cleavage of hydrogen from surface-bound CH$_3$CCH, with CH$_3$CC and H both staying adsorbed, on RuAl(100) terminated by aluminum
functional: optB88-vdW//rev-vdW-DF2
remark: not checked against measurements; the program warned about an electronic state
reaction energy relative to isolated adsorbed species, without coadsorbate interactions: 0.46 eV

amorphous HfO$_2$ with 6.7 OH per 100 Å² of surface, reaction OH* + CF3C2H4SH → C3H4F3S* + H2O, A = 1.19 nm² per cell
functional: rev-vdW-DF2//r²SCAN+rVV10
remark: not checked against measurements; one patch of a glass that a learned potential made
energy change of reaction from isolated reactants to adsorbed products: -0.75 eV
overall energy change of reaction from isolated reactants to isolated products: 0.75 eV
byproduct desorption energy, E$_{des}$: 1.50 eV

the reaction Ir(MeCp)(cod)* → Ir(cyclo[CCH2CH2CHCHCH2CH2CH])(MeCp)* + H* on Ir(111), cod: 1,5-cyclooctadiene
functional: optB88-vdW//rev-vdW-DF2
remark: this method puts whole depositions too far uphill
reaction energy relative to isolated adsorbed species, without coadsorbate interactions: -2.48 eV

bare Cu(111), reaction [C4H9S]* + Hf(NEtMe)4 → NEtMe* + [C4H9S]Hf(NEtMe)3* (Hf(NEtMe)4 = tetrakis(ethylmethylamido)hafnium) at a full inhibitor layer of butanethiol (bound by BuSH → C4H9S* + ½ H2; 6.1 per nm²), less one molecule per cell,, 1.48 nm² cell
functional: rev-vdW-DF2//r²SCAN+rVV10
remark: not checked against measurements; a product has no bond to the surface, and might desorb; a surface atom is drawn up, over an unknown barrier; the separated products may be too high
overall energy change of reaction from isolated reactants to isolated products: 3.39 eV

the reaction Mo(NH2)Cp2* → MoCp2* + NH2* on Mo/N-terminated β-Mo2N(001)
functional: optB88-vdW//rev-vdW-DF2
remark: this method puts whole depositions too far uphill
reaction energy relative to isolated adsorbed species, without coadsorbate interactions: -0.26 eV

pristine Ru(0001), reaction Ru(tmm)(CO)3 → Ru(tmm)(CO)2* + CO* (Ru(tmm)(CO)3 = tricarbonyl(trimethylenemethane)ruthenium) at a full inhibitor layer of benzaldehyde (bound by benzaldehyde → C7H5O* + ½ H2; 2.5 per nm²), less one molecule per cell,, A = 1.57 nm² per cell
functional: r²SCAN+rVV10
remark: not checked against measurements; the inhibitors move aside, over an unknown barrier
energy change of reaction from isolated reactants to adsorbed products: -2.74 eV

reaction CpH* → (Cp)* + H* on Si-terminated hexagonal MoSi2(10-11)
functional: optB88-vdW//rev-vdW-DF2
remark: not checked against measurements
reaction energy relative to isolated adsorbed species, without coadsorbate interactions: 0.26 eV

dried amorphous SiO2, with strained, exposed Si and 1.4 free OH per nm², reaction Si2H6 → SiH2(SiH3)* + H* (opening one of the surface's Si-O bonds), 1.45 nm² cell
functional: optB88-vdW//r²SCAN+rVV10
remark: not checked against measurements; one patch of a glass that a learned potential made; the slab has a lower form
energy change of reaction from isolated reactants to adsorbed products: -1.74 eV

amorphous Al$_2$O$_3$ with 7.2 OH per 100 Å² of surface, reaction Ru(cymene)(chd) → Ru(cymene)* + chd (Ru(cymene)(chd) = (1,3-cyclohexadiene)(p-cymene)ruthenium), A = 1.11 nm² per cell
functional: r²SCAN+rVV10
remark: not checked against measurements; one patch of a glass that a learned potential made; other bonds change too; the slab has a lower form
overall energy change of reaction from isolated reactants to isolated products: 2.60 eV

cleavage of chlorine from surface-bound Si$_2$Cl$_6$, with SiCl$_2$SiCl$_3$ and Cl both staying adsorbed, on CoSi$_2$(111) terminated by silicon
functional: r²SCAN+rVV10//rev-vdW-DF2
remark: not checked against measurements
reaction energy relative to isolated adsorbed species, without coadsorbate interactions: -1.08 eV

reaction Al(CH$_3$)$_2$Cl* + TiF$_4$* → Al(CH$_3$)$_2$ClF* + TiF$_3$* on the Al-terminated Al$_3$Ti(110) surface
functional: r²SCAN+rVV10//rev-vdW-DF2
remark: this method puts whole depositions too far uphill; an adsorbate has partly split; may include the slab's own magnetism
reaction energy relative to isolated adsorbed species, without coadsorbate interactions: 0.18 eV

elementary step SiF$_3$* + * → SiF$_2$* + F* on Mo(321)
functional: rev-vdW-DF2
remark: not checked against measurements
reaction energy relative to isolated adsorbed species, without coadsorbate interactions: -0.66 eV

elementary step Ta(HBr)NBr$_3$(ad) → TaNBr$_3$(ad) + HBr(ad) on ε-TaN(10$\bar{1}$1) terminated by N atoms
functional: rev-vdW-DF2
remark: this method puts whole depositions too far uphill
reaction energy relative to isolated adsorbed species, without coadsorbate interactions: -1.01 eV

reaction Rh(EtCp)(chd)* + H* → Rh(chd)* + EtCpH* on Rh(111), EtCpH: 1-ethylcyclopentadiene, chd: 1,3-cyclohexadiene
functional: r²SCAN+rVV10//rev-vdW-DF2
remark: this method puts whole depositions too far uphill; the slab's lower magnetic state isn't used
reaction energy relative to isolated adsorbed species, without coadsorbate interactions: -1.51 eV

reaction step IrF$_6$* + Al(N(CH$_3$)$_2$)2* → IrF$_5$* + Al(N(CH$_3$)$_2$)2F* on IrAl(110) with both Al and Ir in the terminating layer
functional: optB88-vdW//rev-vdW-DF2
remark: this method puts whole depositions too far uphill; the surface itself rearranges
reaction energy relative to isolated adsorbed species, without coadsorbate interactions: -2.92 eV

transfer of the cyclopentadienyl ring from adsorbed CpAl(N(CH$_3$)$_2$)2 to the Al/Sc-terminated Al$_3$Sc(111) surface to leave adsorbed Al(N(CH$_3$)$_2$)2
functional: optB88-vdW//rev-vdW-DF2
remark: this method puts whole depositions too far uphill
reaction energy relative to isolated adsorbed species, without coadsorbate interactions: -0.78 eV

Si(100)-(2×1), with one F on each dimer atom, etch step (*Si)2(*SiF)CF + F2(g) → (*Si)2CF2 + *SiF2 (F2 breaking the C-Si dimer bond; C in place of the reacting Si atom), 1.18 nm² cell
functional: RPBE//r²SCAN+rVV10
remark: not checked against measurements
relative energy of the product (separated reactants = 0): -6.07 eV

SiH$_2$Cl$_2$* dissociation to SiHCl$_2$* and H* on the Co/Si-terminated CoSi(100) surface at a preadsorbed Co coverage of 20.5 nm⁻², in-plane cell area 1.17 nm²
functional: RPBE//rev-vdW-DF2
remark: not checked against measurements; it may split as it lands; an adsorbed state may be short-lived
reaction energy relative to isolated adsorbed species, without coadsorbate interactions: -1.87 eV

the reaction CHNH2* → CNH2* + H* on W(110)
functional: rev-vdW-DF2
remark: not checked against measurements
reaction energy relative to isolated adsorbed species, without coadsorbate interactions: -0.59 eV

organosilicate glass (SiCOH) with one methyl group to three Si (modelled as Si30C10O55H30), reaction Si-CH3 + NH3 → Si-NH2 + CH4 of one molecule with one Si-CH3 bond, at one 1.83 Å bond picked for a low transition state, with the attacked Si bonded to 3 O and 1 C, and the leaving C to 3 H and 1 Si at angles of 110°, 111° and 112° to the bond
functional: r²SCAN on r²SCAN+rVV10 geometries
remark: the same calculation in r2SCAN+rVV10 missed its lab check on reaction energies; the glass is a bond-switching model
energy of reaction (referenced to the free gas and pristine glass, with the byproduct desorbed to the gas phase, negative when favorable): -0.84 eV

AlH(CH$_3$)Cl(ads) → Al(CH$_3$)Cl(ads) + H(ads) on Al-terminated γ-TiAl(110)
functional: r²SCAN+rVV10//rev-vdW-DF2
remark: this method puts whole depositions too far uphill; the slab's lower magnetic state isn't used
reaction energy relative to isolated adsorbed species, without coadsorbate interactions: -0.53 eV

TiH(NH)(ads) → Ti(NH)(ads) + H(ads) on TiN(100) with mixed N/Ti termination
functional: rev-vdW-DF2
remark: this method puts whole depositions too far uphill
reaction energy relative to isolated adsorbed species, without coadsorbate interactions: 1.18 eV

the reaction Al(N(CH3)2)(CH3O)* → Al(CH3O)* + N(CH3)2* on Al-terminated Al3Ta(110)
functional: optB88-vdW//rev-vdW-DF2
remark: this method puts whole depositions too far uphill
reaction energy relative to isolated adsorbed species, without coadsorbate interactions: 0.47 eV

reaction Cu(hfac)(vtms)* → Cu(CF3C(O)CC(CF3)O)(vtms)* + H* on Al-terminated θ-CuAl2(001), hfac: hexafluoroacetylacetonate, vtms: vinyltrimethylsilane, SiC5H12
functional: r²SCAN+rVV10//rev-vdW-DF2
remark: this method puts whole depositions too far uphill
reaction energy relative to isolated adsorbed species, without coadsorbate interactions: 0.47 eV

dissociation of SiI$_3$OC(CH$_3$)(CHC(CH$_3$)(O))* into SiI$_2$OC(CH$_3$)(CHC(CH$_3$)(O))* and I* on Si-terminated IrSi(011) (lattice parameters b < a < c)
functional: rev-vdW-DF2
remark: not checked against measurements; a lower, chelated state may have been missed
reaction energy relative to isolated adsorbed species, without coadsorbate interactions: -1.81 eV

elementary step CH$_3$CH(C)NCHC* + * → CH$_3$C(C)NCHC* + H* on Ni(111)
functional: RPBE//rev-vdW-DF2
remark: not checked against measurements
reaction energy relative to isolated adsorbed species, without coadsorbate interactions: -0.44 eV

the reaction HfHN* → HfN* + H* on Hf/N-terminated HfN(100)
functional: rev-vdW-DF2
remark: this method puts whole depositions too far uphill; the program warned about an electronic state
reaction energy relative to isolated adsorbed species, without coadsorbate interactions: 0.46 eV

NHCHCHNH(ads) → NHCHCHN(ads) + H(ads) on NiAl(110) with mixed Al/Ni termination
functional: rev-vdW-DF2
remark: not checked against measurements
reaction energy relative to isolated adsorbed species, without coadsorbate interactions: -0.31 eV

reaction TaH2Cp2* → TaH2(Cp)* + (Cp)* on Si-terminated TaSi2(10-12)
functional: optB88-vdW//rev-vdW-DF2
remark: this method puts whole depositions too far uphill; the surface itself rearranges
reaction energy relative to isolated adsorbed species, without coadsorbate interactions: -0.68 eV

beta-Si$_3$N$_4$ (0001) with 6.0 OH and 6.0 NH groups per nm², reaction N-H* + MoOF4 → N-MoOF3* + HF, A = 1.50 nm² per cell
functional: optB88-vdW//r²SCAN+rVV10
remark: not checked against measurements; other bonds change too; the slab has a lower form
overall energy change of reaction from isolated reactants to isolated products: 0.06 eV

the reaction Rh(CH3CH(CH2)CH3)(CO)2* → Rh(CO)2* + CH3CH(CH2)CH3* on Al/Rh-terminated RhAl(110)
functional: RPBE//rev-vdW-DF2
remark: this method puts whole depositions too far uphill
reaction energy relative to isolated adsorbed species, without coadsorbate interactions: -0.37 eV

surface reaction N(CH$_3$)$_2$* → CH$_3$NCH$_2$* + H* on the Si-terminated PtSi(011) surface (axes b < a < c)
functional: RPBE//rev-vdW-DF2
remark: not checked against measurements
reaction energy relative to isolated adsorbed species, without coadsorbate interactions: 0.00 eV